crystal  symmetry  system  functional  result
LuCoIrGe2  I-4m2  +1.5% biaxial strain in the (001) plane  HSE06  frequency of the lowest Γ-point optical mode (negative values denote imaginary frequencies) 92.11 cm-1
AuRu2Hf3  P4/mmm, no. 123  in the unit cell of Hf3Ru2Cu  PBEsol  frequency of the lowest Γ-point optical mode (negative values denote imaginary frequencies) 61.38 cm-1
CdHgSTe  Pmm2  +1.6% biaxial strain in the (001) plane, other dimensions held  Stillinger-Weber (force field)  frequency of the lowest Γ-point optical mode (negative values denote imaginary frequencies) 43.60 cm-1
FeNaO6Cl  P312, no. 149  -  PBE0  frequency of the lowest Γ-point optical mode (negative values denote imaginary frequencies) 147.1 cm-1
Ba2P2O7  C2/m, no. 12  in the unit cell of Sr2P2O7  r2SCAN+D3(BJ)  frequency of the lowest Γ-point optical mode (negative values denote imaginary frequencies) -108.1 cm-1; mean high-frequency relative permittivity 2.873; direction-averaged n(0) 1.695
MgHg3S4  C2/m  -  PBEsol  frequency of the lowest Γ-point optical mode (negative values denote imaginary frequencies) -58.27 cm-1
CdAg2SiSe2Te2  C2, no. 5  -  SevenNet-0+D3(BJ) (machine-learned potential)  frequency of the lowest Γ-point optical mode (negative values denote imaginary frequencies) 12.66 cm-1
Na2ZnSnTe4  I-4  -  r2SCAN  frequency of the lowest Γ-point optical mode (negative values denote imaginary frequencies) 34.06 cm-1
ZnLi3  I4/mmm, no. 139  -  PET-OMAD-S (machine-learned potential)  frequency of the lowest Γ-point optical mode (negative values denote imaginary frequencies) 177.3 cm-1
Ni3Ti2  C2/m, no. 12  -  PBEsol  frequency of the lowest Γ-point optical mode (negative values denote imaginary frequencies) 155.2 cm-1
GaB3N2P2  Imm2, no. 44  -  GFN1-xTB (tight binding)  frequency of the lowest Γ-point optical mode (negative values denote imaginary frequencies) -144.3 cm-1
Sn2CdSe2Te  P3m1, no. 156  -  PET-MAD-S 1.6 (machine-learned potential)  frequency of the lowest Γ-point optical mode (negative values denote imaginary frequencies) 43.43 cm-1